Relaxed structures from a DFT study of Ru(dmbd)(CO)3 adsorbed on Ru(10-15) precovered with 5.9 O per nm²

They can include metastable forms and reference structures, such as a clean host or a free molecule. Learned potentials proposed many of the starting structures, and made any amorphous part.

A slab (C9H10O13Ru101), relaxed in rev-vdW-DF2 with the first 50 atoms held:
133
Lattice="14.2115 0 0 -6.4626 11.9131 0 0 0 27.5" pbc="T T F"
Ru 7.378 0.919 6
Ru 6.086 3.301 6
Ru 4.793 5.684 6
Ru 3.501 8.067 6
Ru 2.208 10.449 6
Ru 0.273 0.148 6.134
Ru -1.02 2.53 6.134
Ru -2.312 4.913 6.134
Ru -3.605 7.296 6.134
Ru -4.897 9.678 6.134
Ru 4.793 1.058 6.803
Ru 3.501 3.441 6.803
Ru 2.208 5.824 6.803
Ru 0.916 8.206 6.803
Ru -0.377 10.589 6.803
Ru 11.899 0.287 6.937
Ru 10.607 2.67 6.937
Ru 9.314 5.053 6.937
Ru 8.022 7.435 6.937
Ru 6.729 9.818 6.937
Ru 2.208 1.198 7.607
Ru 0.916 3.581 7.607
Ru -0.377 5.963 7.607
Ru -1.669 8.346 7.607
Ru -2.962 10.729 7.607
Ru 9.314 0.427 7.741
Ru 8.022 2.81 7.741
Ru 6.729 5.192 7.741
Ru 5.437 7.575 7.741
Ru 4.144 9.957 7.741
Ru -0.377 1.338 8.41
Ru -1.669 3.72 8.41
Ru -2.962 6.103 8.41
Ru -4.254 8.485 8.41
Ru -5.547 10.868 8.41
Ru 6.729 0.567 8.544
Ru 5.437 2.949 8.544
Ru 4.144 5.332 8.544
Ru 2.852 7.714 8.544
Ru 1.559 10.097 8.544
Ru 11.25 1.477 9.214
Ru 9.957 3.86 9.214
Ru 8.665 6.242 9.214
Ru 7.372 8.625 9.214
Ru 6.08 11.008 9.214
Ru 4.144 0.706 9.348
Ru 2.852 3.089 9.348
Ru 1.559 5.471 9.348
Ru 0.267 7.854 9.348
Ru -1.026 10.237 9.348
Ru 8.654 1.612 10.001
Ru 7.383 4.015 10.03
Ru 6.06 6.373 9.983
Ru 4.818 8.777 10.044
Ru 3.489 11.164 10.014
Ru 1.567 0.856 10.129
Ru 0.277 3.228 10.139
Ru -1.009 5.607 10.127
Ru -2.301 7.998 10.131
Ru -3.601 10.383 10.133
Ru 6.081 1.752 10.795
Ru 4.774 4.151 10.826
Ru 3.497 6.54 10.802
Ru 2.211 8.906 10.798
Ru 0.897 11.281 10.803
Ru 13.176 0.981 10.918
Ru 11.882 3.368 10.934
Ru 10.57 5.726 10.945
Ru 9.308 8.134 10.931
Ru 8.009 10.487 10.931
Ru 3.463 1.878 11.611
Ru 2.178 4.254 11.593
Ru -0.407 9.029 11.604
Ru -1.688 11.408 11.603
Ru 9.308 3.51 11.719
Ru 0.89 6.661 11.652
Ru 10.593 1.135 11.799
Ru 8.054 5.87 11.766
Ru 6.729 8.309 11.791
Ru 5.407 10.621 11.791
Ru 0.964 2.071 12.366
Ru -0.261 4.479 12.362
Ru -1.627 6.819 12.355
Ru -2.884 9.219 12.357
Ru -4.213 11.6 12.368
Ru 6.642 3.607 12.498
Ru 5.354 5.996 12.522
Ru 4.042 8.388 12.501
Ru 2.774 10.783 12.466
Ru 8.005 1.272 12.573
Ru 12.547 2.232 13.215
O 6.997 6.854 13.182
Ru 10.037 6.966 13.161
Ru 8.723 9.384 13.158
Ru 7.452 11.67 13.163
Ru 5.387 1.365 13.325
Ru 11.291 4.583 13.27
Ru 2.853 6.227 13.29
Ru 1.608 8.527 13.299
Ru 0.229 10.977 13.346
Ru 4.141 3.762 13.357
C 11.386 0.634 13.561
O 5.358 11.366 13.935
O 0.036 1.529 14.046
O -1.144 3.988 14.05
O -3.836 8.716 14.031
C 8.162 2.593 14.103
O -2.496 6.386 14.079
O -5.091 11.107 14.089
Ru 10.081 2.103 14.509
O 7.351 3.401 14.554
O 3.247 5.021 14.614
O 0.838 9.55 14.608
O 5.871 0.085 14.709
O 4.531 2.474 14.671
C 10.027 4.302 14.757
H 2.188 11.642 15.363
O 9.413 4.99 15.494
C 9.519 0.318 15.667
H 3.966 11.643 15.802
H 11.976 0.965 16.088
C 11.611 1.994 16.128
H 12.403 2.744 16.188
H 7.124 1.157 16.502
C 9.258 1.45 16.502
C 10.376 2.302 16.781
C 7.891 1.711 17.06
H 7.624 2.776 17.064
H 11.07 4.194 17.55
C 10.274 3.46 17.724
H 9.306 3.969 17.691
H 7.87 1.355 18.104
H 10.409 3.054 18.742

A slab (C9H10O13Ru101), relaxed in rev-vdW-DF2 with the first 50 atoms held:
133
Lattice="14.2115 0 0 -6.4626 11.9131 0 0 0 27.5" pbc="T T F"
Ru 7.378 0.919 6
Ru 6.086 3.301 6
Ru 4.793 5.684 6
Ru 3.501 8.067 6
Ru 2.208 10.449 6
Ru 0.273 0.148 6.134
Ru -1.02 2.53 6.134
Ru -2.312 4.913 6.134
Ru -3.605 7.296 6.134
Ru -4.897 9.678 6.134
Ru 4.793 1.058 6.803
Ru 3.501 3.441 6.803
Ru 2.208 5.824 6.803
Ru 0.916 8.206 6.803
Ru -0.377 10.589 6.803
Ru 11.899 0.287 6.937
Ru 10.607 2.67 6.937
Ru 9.314 5.053 6.937
Ru 8.022 7.435 6.937
Ru 6.729 9.818 6.937
Ru 2.208 1.198 7.607
Ru 0.916 3.581 7.607
Ru -0.377 5.963 7.607
Ru -1.669 8.346 7.607
Ru -2.962 10.729 7.607
Ru 9.314 0.427 7.741
Ru 8.022 2.81 7.741
Ru 6.729 5.192 7.741
Ru 5.437 7.575 7.741
Ru 4.144 9.957 7.741
Ru -0.377 1.338 8.41
Ru -1.669 3.72 8.41
Ru -2.962 6.103 8.41
Ru -4.254 8.485 8.41
Ru -5.547 10.868 8.41
Ru 6.729 0.567 8.544
Ru 5.437 2.949 8.544
Ru 4.144 5.332 8.544
Ru 2.852 7.714 8.544
Ru 1.559 10.097 8.544
Ru 11.25 1.477 9.214
Ru 9.957 3.86 9.214
Ru 8.665 6.242 9.214
Ru 7.372 8.625 9.214
Ru 6.08 11.008 9.214
Ru 4.144 0.706 9.348
Ru 2.852 3.089 9.348
Ru 1.559 5.471 9.348
Ru 0.267 7.854 9.348
Ru -1.026 10.237 9.348
Ru 8.654 1.609 9.995
Ru 7.382 4.01 10.037
Ru 6.063 6.38 9.977
Ru 4.816 8.775 10.033
Ru 3.495 11.164 10.009
Ru 1.57 0.86 10.128
Ru 0.275 3.231 10.143
Ru -1.008 5.611 10.136
Ru -2.303 7.992 10.132
Ru -3.6 10.385 10.134
Ru 6.079 1.767 10.792
Ru 4.785 4.14 10.796
Ru 3.499 6.529 10.799
Ru 2.212 8.915 10.794
Ru 0.883 11.274 10.822
Ru 13.17 0.98 10.92
Ru 11.882 3.376 10.934
Ru 10.581 5.729 10.944
Ru 9.305 8.133 10.931
Ru 8.006 10.484 10.931
Ru 2.167 4.235 11.589
Ru 0.892 6.657 11.639
Ru -0.431 9.038 11.609
Ru -1.688 11.417 11.586
Ru 3.462 1.878 11.65
Ru 9.312 3.508 11.717
Ru 10.593 1.135 11.794
Ru 8.058 5.875 11.767
Ru 6.728 8.308 11.789
Ru 5.393 10.615 11.791
Ru 0.938 2.058 12.366
Ru -0.26 4.477 12.368
Ru -1.617 6.826 12.367
Ru -2.894 9.221 12.357
Ru -4.234 11.587 12.371
Ru 6.623 3.595 12.516
Ru 5.405 5.999 12.49
Ru 4.03 8.365 12.549
Ru 2.788 10.815 12.459
Ru 8.015 1.25 12.562
Ru 12.539 2.234 13.218
O 7.019 6.866 13.189
Ru 10.04 6.966 13.162
Ru 8.717 9.384 13.162
Ru 7.444 11.66 13.164
Ru 5.368 1.416 13.278
Ru 4.142 3.773 13.28
Ru 11.281 4.58 13.276
Ru 2.848 6.256 13.308
Ru 1.634 8.52 13.32
Ru 0.264 10.894 13.357
C 11.383 0.638 13.561
O 5.356 11.367 13.925
O -3.84 8.716 14.034
O 0.017 1.518 14.058
C 8.108 2.523 14.118
O -1.152 3.989 14.053
O -2.498 6.382 14.083
O -5.103 11.102 14.107
O 3.289 7.918 14.39
Ru 10.054 2.092 14.5
O 3.286 4.791 14.548
O 5.728 0.171 14.585
O 7.264 3.276 14.613
C 9.957 4.31 14.703
O 0.843 9.634 14.654
O 9.305 4.989 15.417
H 2.272 11.565 15.364
C 9.57 0.287 15.669
H 4.043 11.656 15.809
H 11.987 1.05 16.107
C 11.574 2.061 16.124
H 12.331 2.849 16.176
H 7.138 1.006 16.498
C 9.253 1.408 16.497
C 10.322 2.322 16.765
C 7.876 1.591 17.062
H 7.554 2.639 17.088
H 10.924 4.249 17.524
H 9.167 3.961 17.62
C 10.152 3.488 17.689
H 7.879 1.212 18.099
H 10.272 3.106 18.717

A slab (C9H10O13Ru101), relaxed in rev-vdW-DF2 with the first 50 atoms held:
133
Lattice="14.2115 0 0 -6.4626 11.9131 0 0 0 27.5" pbc="T T F"
Ru 7.378 0.919 6
Ru 6.086 3.301 6
Ru 4.793 5.684 6
Ru 3.501 8.067 6
Ru 2.208 10.449 6
Ru 0.273 0.148 6.134
Ru -1.02 2.53 6.134
Ru -2.312 4.913 6.134
Ru -3.605 7.296 6.134
Ru -4.897 9.678 6.134
Ru 4.793 1.058 6.803
Ru 3.501 3.441 6.803
Ru 2.208 5.824 6.803
Ru 0.916 8.206 6.803
Ru -0.377 10.589 6.803
Ru 11.899 0.287 6.937
Ru 10.607 2.67 6.937
Ru 9.314 5.053 6.937
Ru 8.022 7.435 6.937
Ru 6.729 9.818 6.937
Ru 2.208 1.198 7.607
Ru 0.916 3.581 7.607
Ru -0.377 5.963 7.607
Ru -1.669 8.346 7.607
Ru -2.962 10.729 7.607
Ru 9.314 0.427 7.741
Ru 8.022 2.81 7.741
Ru 6.729 5.192 7.741
Ru 5.437 7.575 7.741
Ru 4.144 9.957 7.741
Ru -0.377 1.338 8.41
Ru -1.669 3.72 8.41
Ru -2.962 6.103 8.41
Ru -4.254 8.485 8.41
Ru -5.547 10.868 8.41
Ru 6.729 0.567 8.544
Ru 5.437 2.949 8.544
Ru 4.144 5.332 8.544
Ru 2.852 7.714 8.544
Ru 1.559 10.097 8.544
Ru 11.25 1.477 9.214
Ru 9.957 3.86 9.214
Ru 8.665 6.242 9.214
Ru 7.372 8.625 9.214
Ru 6.08 11.008 9.214
Ru 4.144 0.706 9.348
Ru 2.852 3.089 9.348
Ru 1.559 5.471 9.348
Ru 0.267 7.854 9.348
Ru -1.026 10.237 9.348
Ru 8.654 1.609 10.001
Ru 7.381 4.013 10.028
Ru 6.063 6.379 9.981
Ru 4.816 8.775 10.033
Ru 3.495 11.165 10.006
Ru 1.567 0.855 10.13
Ru 0.276 3.229 10.14
Ru -1.006 5.607 10.135
Ru -2.301 7.991 10.131
Ru -3.598 10.383 10.13
Ru 6.096 1.732 10.799
Ru 4.761 4.144 10.83
Ru 3.507 6.533 10.798
Ru 2.206 8.908 10.795
Ru 0.888 11.292 10.786
Ru 13.17 0.979 10.922
Ru 11.889 3.374 10.931
Ru 10.577 5.72 10.947
Ru 9.303 8.13 10.931
Ru 8.005 10.485 10.93
Ru 3.468 1.874 11.594
Ru 2.177 4.228 11.605
Ru 0.888 6.66 11.64
Ru -0.433 9.031 11.592
Ru -1.683 11.408 11.646
Ru 9.313 3.513 11.715
Ru 10.595 1.136 11.794
Ru 8.055 5.871 11.768
Ru 6.723 8.304 11.794
Ru 5.394 10.616 11.792
Ru 0.961 2.061 12.366
Ru -0.255 4.477 12.366
Ru -1.621 6.824 12.363
Ru -2.906 9.201 12.354
Ru 2.8 10.811 12.438
Ru -4.234 11.588 12.365
Ru 6.64 3.621 12.488
Ru 5.394 5.989 12.507
Ru 7.973 1.253 12.613
Ru 4.018 8.39 12.551
Ru 12.545 2.234 13.214
O 7.016 6.857 13.194
Ru 10.037 6.963 13.164
Ru 8.717 9.382 13.162
Ru 7.446 11.659 13.165
Ru 5.418 1.341 13.282
Ru 11.292 4.581 13.273
Ru 2.861 6.266 13.319
Ru 1.614 8.502 13.307
Ru 0.248 10.981 13.288
Ru 4.097 3.849 13.366
C 11.381 0.642 13.561
O 5.349 11.374 13.935
O 0.028 1.52 14.046
O -3.849 8.709 14.046
C 8.128 2.597 14.107
O -1.142 3.987 14.053
O -2.495 6.383 14.082
O -5.1 11.103 14.103
O 3.257 7.977 14.39
Ru 10.066 2.111 14.504
O 4.523 2.32 14.548
O 0.648 9.696 14.542
O 7.33 3.421 14.559
C 10.013 4.308 14.745
O 3.301 4.976 14.659
H 2.209 11.621 15.349
O 9.398 5.001 15.478
C 9.528 0.313 15.658
H 3.982 11.649 15.795
H 11.969 0.993 16.091
C 11.591 2.017 16.128
H 12.373 2.778 16.19
H 7.119 1.117 16.48
C 9.247 1.441 16.489
C 10.35 2.311 16.774
C 7.874 1.681 17.044
H 7.587 2.74 17.049
H 11.013 4.209 17.551
C 10.224 3.466 17.716
H 9.251 3.966 17.671
H 7.848 1.317 18.085
H 10.351 3.064 18.736

A slab (C9H10O13Ru101), relaxed in rev-vdW-DF2 with the first 50 atoms held:
133
Lattice="14.2115 0 0 -6.4626 11.9131 0 0 0 27.5" pbc="T T F"
Ru 7.378 0.919 6
Ru 6.086 3.301 6
Ru 4.793 5.684 6
Ru 3.501 8.067 6
Ru 2.208 10.449 6
Ru 0.273 0.148 6.134
Ru -1.02 2.53 6.134
Ru -2.312 4.913 6.134
Ru -3.605 7.296 6.134
Ru -4.897 9.678 6.134
Ru 4.793 1.058 6.803
Ru 3.501 3.441 6.803
Ru 2.208 5.824 6.803
Ru 0.916 8.206 6.803
Ru -0.377 10.589 6.803
Ru 11.899 0.287 6.937
Ru 10.607 2.67 6.937
Ru 9.314 5.053 6.937
Ru 8.022 7.435 6.937
Ru 6.729 9.818 6.937
Ru 2.208 1.198 7.607
Ru 0.916 3.581 7.607
Ru -0.377 5.963 7.607
Ru -1.669 8.346 7.607
Ru -2.962 10.729 7.607
Ru 9.314 0.427 7.741
Ru 8.022 2.81 7.741
Ru 6.729 5.192 7.741
Ru 5.437 7.575 7.741
Ru 4.144 9.957 7.741
Ru -0.377 1.338 8.41
Ru -1.669 3.72 8.41
Ru -2.962 6.103 8.41
Ru -4.254 8.485 8.41
Ru -5.547 10.868 8.41
Ru 6.729 0.567 8.544
Ru 5.437 2.949 8.544
Ru 4.144 5.332 8.544
Ru 2.852 7.714 8.544
Ru 1.559 10.097 8.544
Ru 11.25 1.477 9.214
Ru 9.957 3.86 9.214
Ru 8.665 6.242 9.214
Ru 7.372 8.625 9.214
Ru 6.08 11.008 9.214
Ru 4.144 0.706 9.348
Ru 2.852 3.089 9.348
Ru 1.559 5.471 9.348
Ru 0.267 7.854 9.348
Ru -1.026 10.237 9.348
Ru 8.653 1.609 10.001
Ru 7.381 4.013 10.028
Ru 6.063 6.379 9.981
Ru 4.816 8.775 10.033
Ru 3.494 11.165 10.006
Ru 1.567 0.855 10.13
Ru 0.276 3.229 10.14
Ru -1.006 5.608 10.135
Ru -2.301 7.992 10.131
Ru -3.598 10.383 10.13
Ru 6.096 1.732 10.799
Ru 4.762 4.144 10.83
Ru 3.507 6.533 10.798
Ru 2.206 8.908 10.795
Ru 0.888 11.293 10.787
Ru 13.17 0.98 10.922
Ru 11.889 3.375 10.931
Ru 10.577 5.72 10.947
Ru 9.303 8.131 10.931
Ru 8.005 10.485 10.93
Ru 3.469 1.874 11.594
Ru 2.178 4.228 11.605
Ru 0.888 6.66 11.64
Ru -0.433 9.031 11.592
Ru -1.683 11.408 11.647
Ru 9.314 3.514 11.715
Ru 10.595 1.136 11.793
Ru 8.056 5.871 11.768
Ru 6.723 8.304 11.794
Ru 5.394 10.616 11.792
Ru 0.961 2.061 12.366
Ru -0.255 4.477 12.365
Ru -1.62 6.825 12.363
Ru -2.906 9.202 12.354
Ru 2.801 10.811 12.438
Ru -4.235 11.588 12.365
Ru 6.64 3.621 12.488
Ru 5.394 5.989 12.507
Ru 7.975 1.253 12.614
Ru 4.018 8.39 12.551
Ru 12.545 2.234 13.214
O 7.016 6.857 13.194
Ru 10.038 6.964 13.164
Ru 8.717 9.382 13.162
Ru 7.445 11.659 13.165
Ru 5.419 1.341 13.282
Ru 11.293 4.583 13.273
Ru 2.862 6.266 13.319
Ru 1.614 8.502 13.307
Ru 0.249 10.981 13.289
Ru 4.098 3.849 13.366
C 11.376 0.641 13.56
O 5.342 11.374 13.938
O 0.028 1.52 14.045
O -3.849 8.709 14.046
C 8.131 2.599 14.107
O -1.141 3.988 14.052
O -2.494 6.385 14.082
O -5.101 11.102 14.103
O 3.257 7.977 14.39
Ru 10.069 2.115 14.503
O 4.523 2.32 14.549
O 0.649 9.697 14.542
O 7.331 3.422 14.558
C 10.013 4.311 14.743
O 3.301 4.976 14.659
H 2.175 11.668 15.384
O 9.395 5 15.476
C 9.512 0.34 15.677
H 3.954 11.655 15.805
H 11.973 0.966 16.071
C 11.622 1.999 16.108
H 12.423 2.741 16.159
H 7.135 1.206 16.536
C 9.27 1.482 16.505
C 10.397 2.326 16.768
C 7.912 1.762 17.078
H 7.65 2.827 17.066
H 11.111 4.223 17.503
C 10.318 3.492 17.702
H 9.351 4.005 17.687
H 7.895 1.419 18.126
H 10.476 3.097 18.721

A slab (C9H10O13Ru101), relaxed in rev-vdW-DF2 with the first 50 atoms held:
133
Lattice="14.2115 0 0 -6.4626 11.9131 0 0 0 27.5" pbc="T T F"
Ru 7.378 0.919 6
Ru 6.086 3.301 6
Ru 4.793 5.684 6
Ru 3.501 8.067 6
Ru 2.208 10.449 6
Ru 0.273 0.148 6.134
Ru -1.02 2.53 6.134
Ru -2.312 4.913 6.134
Ru -3.605 7.296 6.134
Ru -4.897 9.678 6.134
Ru 4.793 1.058 6.803
Ru 3.501 3.441 6.803
Ru 2.208 5.824 6.803
Ru 0.916 8.206 6.803
Ru -0.377 10.589 6.803
Ru 11.899 0.287 6.937
Ru 10.607 2.67 6.937
Ru 9.314 5.053 6.937
Ru 8.022 7.435 6.937
Ru 6.729 9.818 6.937
Ru 2.208 1.198 7.607
Ru 0.916 3.581 7.607
Ru -0.377 5.963 7.607
Ru -1.669 8.346 7.607
Ru -2.962 10.729 7.607
Ru 9.314 0.427 7.741
Ru 8.022 2.81 7.741
Ru 6.729 5.192 7.741
Ru 5.437 7.575 7.741
Ru 4.144 9.957 7.741
Ru -0.377 1.338 8.41
Ru -1.669 3.72 8.41
Ru -2.962 6.103 8.41
Ru -4.254 8.485 8.41
Ru -5.547 10.868 8.41
Ru 6.729 0.567 8.544
Ru 5.437 2.949 8.544
Ru 4.144 5.332 8.544
Ru 2.852 7.714 8.544
Ru 1.559 10.097 8.544
Ru 11.25 1.477 9.214
Ru 9.957 3.86 9.214
Ru 8.665 6.242 9.214
Ru 7.372 8.625 9.214
Ru 6.08 11.008 9.214
Ru 4.144 0.706 9.348
Ru 2.852 3.089 9.348
Ru 1.559 5.471 9.348
Ru 0.267 7.854 9.348
Ru -1.026 10.237 9.348
Ru 8.672 1.627 10.019
Ru 7.354 3.993 9.98
Ru 6.096 6.391 10.007
Ru 4.794 8.765 9.995
Ru 3.505 11.148 10.001
Ru 1.562 0.851 10.141
Ru 0.287 3.233 10.136
Ru -1.012 5.618 10.135
Ru -2.305 7.992 10.135
Ru -3.595 10.39 10.129
Ru 6.077 1.74 10.795
Ru 4.784 4.137 10.799
Ru 3.507 6.538 10.79
Ru 2.207 8.904 10.792
Ru 0.899 11.288 10.795
Ru 13.164 0.982 10.931
Ru 11.869 3.369 10.932
Ru 10.605 5.754 10.931
Ru 9.27 8.107 10.936
Ru 7.993 10.495 10.929
Ru 3.449 1.856 11.598
Ru 2.173 4.263 11.646
Ru 0.885 6.645 11.64
Ru -0.44 9.037 11.597
Ru 10.575 1.109 11.749
Ru 6.699 8.261 11.733
Ru -1.699 11.417 11.672
Ru 9.346 3.477 11.779
Ru 8.002 5.931 11.787
Ru 5.395 10.629 11.757
Ru 0.968 2.059 12.366
Ru -0.334 4.44 12.361
Ru -1.602 6.849 12.367
Ru -2.941 9.198 12.35
Ru 2.849 10.84 12.436
Ru -4.226 11.588 12.358
Ru 7.962 1.189 12.49
Ru 6.693 3.598 12.497
Ru 5.4 5.979 12.523
Ru 4.079 8.474 12.543
Ru 12.526 2.188 13.142
Ru 8.659 9.316 13.148
Ru 7.341 11.693 13.132
O 8.293 4.485 13.187
Ru 11.306 4.57 13.151
Ru 9.989 6.98 13.151
Ru 5.486 1.403 13.294
Ru 4.132 3.899 13.297
Ru 1.634 8.482 13.287
Ru 0.273 10.986 13.293
Ru 3.005 6.266 13.352
O -0.027 1.52 14.014
O -2.563 6.324 14.037
O -5.207 11.071 14.026
O -1.262 3.912 14.061
O -3.88 8.716 14.06
O 4.608 5.534 14.357
O 3.268 8.01 14.354
O 4.622 2.473 14.535
O 0.729 9.688 14.522
H -2.42 10.491 14.985
H 3.89 0.32 15.568
H -2.023 8.666 15.583
C -2.224 11.219 15.774
H 7.042 0.423 16.519
C -1.712 8.687 16.628
O 8.572 9.142 16.584
C -1.124 11.057 16.69
H 5.56 1.26 17.023
C -4.642 9.556 16.991
C 6.136 0.333 17.147
H -1.6 7.696 17.074
C -0.842 9.719 17.119
H 1.206 9.27 17.485
Ru -2.962 10.222 17.636
C 0.277 9.399 18.068
H 6.463 0.258 18.192
C -3.593 11.871 18.395
H 0.085 8.454 18.593
O 2.5 0.964 18.82
H 0.455 10.185 18.813
C -2.979 9.312 19.315
O -2.961 8.743 20.319

A slab (C9H10O13Ru101), relaxed in rev-vdW-DF2 with the first 50 atoms held:
133
Lattice="14.2115 0 0 -6.4626 11.9131 0 0 0 27.5" pbc="T T F"
Ru 7.378 0.919 6
Ru 6.086 3.302 6
Ru 4.793 5.684 6
Ru 3.501 8.067 6
Ru 2.208 10.449 6
Ru 0.273 0.148 6.134
Ru -1.02 2.53 6.134
Ru -2.312 4.913 6.134
Ru -3.605 7.296 6.134
Ru -4.897 9.678 6.134
Ru 4.793 1.058 6.804
Ru 3.501 3.441 6.804
Ru 2.208 5.824 6.804
Ru 0.916 8.206 6.804
Ru -0.377 10.589 6.804
Ru 11.899 0.288 6.937
Ru 10.607 2.67 6.937
Ru 9.314 5.053 6.937
Ru 8.022 7.435 6.937
Ru 6.729 9.818 6.937
Ru 2.208 1.198 7.607
Ru 0.916 3.581 7.607
Ru -0.377 5.963 7.607
Ru -1.669 8.346 7.607
Ru -2.962 10.728 7.607
Ru 9.314 0.427 7.741
Ru 8.022 2.81 7.741
Ru 6.729 5.192 7.741
Ru 5.437 7.575 7.741
Ru 4.144 9.958 7.741
Ru -0.377 1.338 8.41
Ru -1.669 3.72 8.41
Ru -2.962 6.103 8.41
Ru -4.254 8.485 8.41
Ru -5.547 10.868 8.41
Ru 6.729 0.567 8.544
Ru 5.437 2.949 8.544
Ru 4.144 5.332 8.544
Ru 2.852 7.714 8.544
Ru 1.559 10.097 8.544
Ru 11.25 1.477 9.214
Ru 9.957 3.86 9.214
Ru 8.665 6.242 9.214
Ru 7.372 8.625 9.214
Ru 6.08 11.008 9.214
Ru 4.144 0.706 9.348
Ru 2.852 3.089 9.348
Ru 1.559 5.471 9.348
Ru 0.267 7.854 9.348
Ru -1.026 10.237 9.348
Ru 8.672 1.627 10.019
Ru 7.354 3.993 9.98
Ru 6.096 6.391 10.008
Ru 4.795 8.765 9.994
Ru 3.505 11.148 10.001
Ru 1.562 0.851 10.141
Ru 0.287 3.233 10.136
Ru -1.012 5.617 10.135
Ru -2.304 7.992 10.135
Ru -3.595 10.39 10.129
Ru 6.077 1.74 10.795
Ru 4.784 4.137 10.799
Ru 3.507 6.538 10.79
Ru 2.208 8.903 10.791
Ru 0.899 11.288 10.795
Ru 13.164 0.982 10.931
Ru 11.869 3.369 10.931
Ru 10.606 5.754 10.931
Ru 9.27 8.107 10.935
Ru 7.993 10.495 10.929
Ru 3.449 1.856 11.598
Ru 2.174 4.263 11.646
Ru 0.885 6.644 11.64
Ru -0.439 9.037 11.597
Ru 10.575 1.109 11.749
Ru 6.7 8.261 11.733
Ru -1.698 11.417 11.671
Ru 9.346 3.477 11.779
Ru 8.002 5.931 11.787
Ru 5.395 10.629 11.757
Ru 0.968 2.059 12.366
Ru -0.334 4.439 12.361
Ru -1.602 6.849 12.367
Ru -2.94 9.198 12.351
Ru 2.849 10.84 12.436
Ru -4.226 11.588 12.358
Ru 7.963 1.189 12.49
Ru 6.693 3.598 12.497
Ru 5.401 5.979 12.523
Ru 4.08 8.474 12.542
Ru 12.526 2.188 13.142
Ru 8.661 9.316 13.148
Ru 7.342 11.693 13.132
O 8.293 4.485 13.187
Ru 11.306 4.57 13.151
Ru 9.989 6.98 13.151
Ru 5.487 1.402 13.294
Ru 4.133 3.898 13.297
Ru 1.636 8.48 13.285
Ru 0.274 10.985 13.293
Ru 3.006 6.265 13.351
O -0.027 1.52 14.014
O -2.563 6.324 14.037
O -5.205 11.071 14.026
O -1.262 3.912 14.061
O -3.879 8.717 14.062
O 4.608 5.533 14.357
O 3.27 8.01 14.353
O 4.622 2.471 14.536
O 0.736 9.685 14.519
H -2.37 10.474 14.984
H 3.984 0.302 15.582
H -2.002 8.637 15.569
C -2.146 11.193 15.775
H 7.147 0.336 16.488
C -1.681 8.647 16.611
O 8.616 9.184 16.614
C -1.041 11.002 16.678
H 5.689 1.198 17.02
H -1.584 7.65 17.05
C -4.586 9.575 17.013
C 6.25 0.26 17.129
C -0.782 9.657 17.097
H 1.259 9.157 17.439
Ru -2.884 10.201 17.641
C 0.34 9.307 18.032
H 6.591 0.172 18.168
C -3.464 11.862 18.417
H 0.131 8.365 18.557
H 0.545 10.085 18.777
O 2.663 0.963 18.851
C -2.902 9.283 19.316
O -2.885 8.708 20.316
